Computed values

| formula | symmetry | case | method | remark | result |
|---|---|---|---|---|---|
| bare GaN(10-10) | - | ordered monolayer of the carboxylic acid C13H10O2 (R-COOH → RCOO* + H*, R = biphenyl-4-yl, H* on a surface anion), 4.06 molecules per nm², 2 per cell | BEEF-vdW on rev-vdW-DF2 geometries | this kind of calculation missed its lab check; such changes were mostly too negative | coating-induced vacuum level shift without band bending -1.20 eV |
| (-111) face of monoclinic-phase HfO2 hydroxylated to 2.3 terminal and 2.3 bridging OH nm⁻² with 2.3 coadsorbed H2O nm⁻² | - | C atom (in C9H17N2Zr; bonded to H, 2 C and Zr; one of 5 alike) of the adsorbed product of the step O-H* + ZrCp(NMe2)3 → O-Zr(C5H5)(NMe2)2* + HNMe2, coverage = 0.76/nm2 | r2SCAN+rVV10 | the product may have lower forms | bonded C–H distance 1.08 Å; smallest bonded C–C distance 1.41 Å; maximum bond distance r_max(C–C) 1.42 Å; bonded C–Zr distance 2.54 Å; perpendicular height above the outermost heavy atom of the adsorbate-free substrate 2.3 Å |
| adsorbed CH3CH2OH on Rh(111) with preadsorbed PF3 at 3.0 per nm² | - | surface cell area 1.01 nm² | rev-vdW-DF2 | this method missed its lab check on clean surfaces | energy of adsorption (negative = exothermic) -0.87 eV; ΔΔE_ads vs. clean surface (positive = weaker binding) -0.12 eV |
| one monolayer of PbGeS2 in the SnS structure type, oriented with Ge,S above and Pb,S below | - | polar input structure, geometry optimized | HSE06 on r2SCAN+rVV10 geometries | not checked against measurements; another form is lower than the polar one | theoretical E_gap 1.8 eV |
| the gas-phase oxidative addition Rh(CH2CHCH2)(CO)2 + N2H4 → Rh(CH2CHCH2)(NH2)2(CO)2 | - | - | ωB97X-D3(BJ) | a species has a lower, rearranged form | ΔS of reaction at 1 bar and 298 K -164.8 J/(mol K); reaction zero-point energy change ΔE_ZPE -0.6 kJ mol⁻¹ |
| tetragonal moly disilicide (MoSi2) | I4/mmm | vacancy-mediated migration of Be, occupying the Si lattice site, associated with a missing Si atom | RPBE on r2SCAN geometries | the same calculation in r2SCAN missed its lab check; may not be converged with the cell's size | activation energy for diffusion with a frozen-in vacancy concentration 0.96 eV |
| (110) surface of zinc-blende ZnS with a H2S coverage of one per top Zn, one third of it dissociated into SH and H | - | etch step *Zn + *SH + HCl(g) → *Zn-Cl + H2S(g) (HCl turning SH into H2S), 1.22 nm² surface cell | HSE06-D3(BJ)//r2SCAN+rVV10 | not checked against measurements; includes a rearrangement after desorption; the product is barely a minimum; the reference surface relaxed to a lower form | desorption energy of the product molecule -0.42 eV |
| 4H-carborundum | P6_3mc | Al substituting for C, k configuration on the C sublattice, M(q = +4) = 1 μ_B, M(q = +3) = 2 μ_B | DD-r2SCAN | it has rearranged away from the named sites; the spin is unsure; such values missed their lab check | photon energy of vertical emission on electron capture at charge +4, if radiative 1.98 eV; vertical optical ionization energy, hole to the valence band, initial charge state +4 1.52 eV |
| H2O2-induced oxidation in water of the Al–P linkage in an AlCl2(H2O)–PH2 cluster representing AlP | - | with 3 extra water molecules treated explicitly, 1 mol L⁻¹ etchant, oxidation via a multistep mechanism | ωB97M-V/C-PCM//B3LYP-D4 | this method missed its lab check; probably too high, as this functional overestimates saddles with a long O-O bond; includes the metal's uptake of water; the metal may hold too few waters | Gibbs energy of the fourth transition state relative to the separated reactants (P-O forms, Al-P breaks, O-O breaks and 2 H transfers, 25 °C) -1.0 kJ/mol |
| hydroxylated α-Al2O3(0001) slab carrying 15.3 bridging OH groups per square nanometer of surface | - | Sb atom (in Cl2Sb; bonded to 2 Cl, and to O of the surface) of the adsorbed product of the step O-H* + SbCl3 → O-SbCl2* + HCl, coverage = 0.73/nm2 | r2SCAN ΔSCF on r2SCAN+rVV10 geometries | its lab check passed, but had no case like this; its calibration, in a metal, may not carry over; the product may have lower forms; less sure, as electrons probably drifted into a level that the hole pulls down | Sb 3d5/2 core ionization energy (relative to the vacuum level of the surface with no adsorbate, calibrated using one experimental peak) 534.54 eV |
| hexagonal cobalt metal (Co) | P6_3/mmc | (0001) cleavage with Bi replacing Co atoms at the fracture plane, Bi areal density 4.78 nm⁻², i.e. 1 per 4 in-plane primitive cells, uncharged cell, interlayer spacing 1.98 Å at the cut | r2SCAN on rescaled PBEsol geometries | not checked against measurements | energy per unit cross-sectional area to cleave into two relaxed surfaces 1.172 J m⁻² |
| Mo(110) with no preadsorbed species | - | gain peak (mostly the C-O stretch of O bonded to C and two Mo; the 2nd highest in wavenumber of 3 such) in the infrared difference spectrum (after less before, reacting groups only, field normal to the surface, 20 cm-1 line width) of the step Ru(dmbd)(CO)3 → Ru(dmbd)(CO)2* + CO* (dmbd = 2,3-dimethylbutadiene), cell area 1.1 nm² | r2SCAN+rVV10 | such values missed their lab check in r2SCAN+rVV10; the product may have lower forms | ω_harm 1153 cm⁻¹ |
| GaSb (110) surface, otherwise clean | - | reaction Ga(CH3)2* → GaCH3* + CH3(g) (desorption of a radical) at a surface Sb atom, 1.58 nm² surface cell | HSE06-D3(BJ)//r2SCAN+rVV10 | not checked against measurements; includes a rearrangement of the surface | desorption energy 2.71 eV |
| C diffusion along the Ir(111)/N-terminated WC-type TaN(0001) coincidence interface | - | commensurate 16:13 interface supercell, rotated 13.9°, TaN strained 2.7%/2.7% | RPBE | the same calculation in r2SCAN missed its lab check; an idealized interface | activation energy for migration of interstitial C along [-101] 1.08 eV; activation energy for migration of interstitial C along [1-21] 1.08 eV |
| amorphous LaAlO3 | - | reaction Al-O + HCl → Al-Cl + H-O of one molecule with one Al-O bond, at one 1.76 Å bond picked as typical, with the attacked Al bonded to 4 O, and the leaving O to 2 Al and 1 La at angles of 120° and 134° to the bond, in the product | r2SCAN+rVV10 | a learned potential made the glass; other bonds change too; the molecule falls apart with no barrier; the attacked bond doesn't fully break | internuclear distance r between the attacked aluminum and the leaving oxygen 1.91 Å; distance between the attacked Al and the Cl of the molecule 2.38 Å; r(Cl_mol···H_transferred) 2.89 Å; d(O_leaving–H_transferred) 0.99 Å |
| substitutional Mg at the Al site in an amorphous Al2O3 stack between TiN(001) electrodes with 5.2 extra O/nm² | - | site coordinated to 1 N and 5 O, 2.4 Å from the electrode's surface plane at interface 1, 8.6×10¹³ cm⁻² | HSE06 | one site in one model | Bader electron transfer from the defect to the electrode -0.39; q_B(Mg), the net Bader charge 1.76 e |
| TiO2(110) (rutile, chlorinated, terminal Cl: 2.6 nm⁻², bridging Cl: 2.6 nm⁻²) | - | etch step *TiCl2 + HCl(g) → *TiCl2-Cl + H (on 1 O), where Cl is shared with Ti (HCl splitting its H-Cl bond), Ti–O = 1.83/1.84/1.96/2.01 Å and Ti–Cl = 2.47/2.50 Å for one Ti of the site before the step, 1.15 nm² supercell | rev-vdW-DF2//r2SCAN+rVV10 | not checked against measurements; a higher saddle may lie on the way; includes the strain of a crowded layer; sensitive to the slab's thickness; the saddle covers only a later part of the step | E_a from the adsorbed state 1.20 eV; E_TS − E_separated reactants 0.65 eV; effective barrier, defined as the largest rise from any state to a later state 1.20 eV |
| adsorbed CH on Al/Cu-terminated θ-CuAl2(101) | - | surface cell area 1.41 nm² | rev-vdW-DF2 | - | work function of the adsorbate-covered surface at 0.7 per nm² 4.53 eV; q_Bader per adsorbate (average, 0.7 nm⁻²) -1.97 e; work function of the adsorbate-covered surface at 2.1 per nm² 4.35 eV; q_Bader per adsorbate (average, 2.1 nm⁻²) -1.93 e |
| reaction Si3H8* → SiH3SiHSiH3* + H* on Si-terminated MnP-type RhSi(011) (axes b < a < c) precovered with 4.4 PF3 per nm² | - | surface cell area 1.58 nm² | harmonic transition-state theory on r2SCAN+rVV10//rev-vdW-DF2 | the same calculation in rev-vdW-DF2 missed its lab check on clean surfaces' barriers; it may split as it lands | log₁₀ of the forward rate constant k_f (s⁻¹) at 200 °C 7.7; log₁₀ of the forward rate constant k_f (s⁻¹) at 300 °C 8.2; log₁₀ of the forward rate constant k_f (s⁻¹) at 400 °C 8.5 |
| hydroxylated rutile-SnO2(110) carrying 4.7 terminal OH nm⁻² and 4.7 bridging OH nm⁻² | - | reaction O-H* + ZnMe2 → O-ZnMe* + CH4 (first ligand exchange), 1.29 nm² surface cell | HSE06-D3(BJ)//r2SCAN+rVV10 | r2SCAN+rVV10 missed its lab check on barriers; sensitive to the slab's thickness | E_a from the adsorbed state 0.39 eV; E_TS − E(separated reactants) -0.13 eV; energy barrier of the reverse surface reaction, from adsorbed products 1.68 eV; max(E_j − E_i) over all states i and later states j of the reaction path, including the desorbed state 0.39 eV |
| amorphous In-Ga-Zn-O (In:Ga:Zn = 1:1:2) | - | O atom (bonded to 2 In and 2 Zn; 3.16 Å from the defect) at interstitial H (charge -1; as H on metal; nearest metals Zn at 1.6 Å, In at 1.9 Å, Ga at 2.5 Å, Ga at 3.0 Å and Ga at 3.4 Å) | HSE06 on r2SCAN geometries | such values missed their lab check; a learned potential made the glass; usually not the lowest form at this charge; includes a lasting rearrangement of the glass | C_Q (e²qQ/h) of ¹⁷O -2.76 MHz |
| reaction Rh(CH2CHCH2)* → Rh* + CH2CHCH2* on Al/Rh-terminated RhAl(110) precovered with 3.0 Cl per nm² | - | surface cell area 1.01 nm² | RPBE//rev-vdW-DF2 | the layer rearranges into a higher form than its reference, and a lower one may exist; DFT didn't follow the whole path | activation barrier relative to the adsorbed reactant 1.23 eV |
| amorphous SiO2 with a surface F coverage of 4.1 nm⁻² | - | etch step (*O)SiF3 + *Si-F → *O-*Si + SiF4(g) (SiF4 leaving, with a neighbour's F; once the site has reacted with 2 HF), initial d(Si-F) = 1.56, 1.57, 1.57 Å and d(Si-O) = 1.60 Å at the reacting Si, 1.60 Å bond broken, cell area 1.45 nm² | rev-vdW-DF2//r2SCAN+rVV10 | r2SCAN+rVV10 missed its lab check on desorption; one patch of a glass that a learned potential made; one site of one small amorphous model; the surface is metastable, as it has a lower form | rxn energy (to sep. products) 2.32 eV; desorption energy E_des of the volatile product 0.39 eV |
| reaction Ru(EtCp)2* → Ru(cyclo[C(CH2CH3)CCHCHCH])(EtCp)* + H* on Ru(10-15) precovered with 5.9 CO per nm² | - | surface cell area 1.69 nm² | harmonic transition-state theory on RPBE//rev-vdW-DF2 | an adsorbate's ring lies on the surface, and has nearly left its metal; the barrier may be too low, as DFT didn't follow the whole path; may be too fast, as any rise to the separated fragments isn't counted; the reactant is unbound in this method, so this means little | log₁₀ of the forward rate constant k_f (s⁻¹) at 200 °C 11.5; log₁₀ of the forward rate constant k_f (s⁻¹) at 300 °C 11.8; log₁₀ of the forward rate constant k_f (s⁻¹) at 400 °C 12.0 |